Computed values

DFT-HSE06 predicts that Zn2GaF8 (No. 2) has a largest absolute integrated magnetization in any F atomic sphere of 0.16 Bohr magnetons and a largest absolute integrated magnetization in any Zn atomic sphere of 0.15 Bohr magnetons.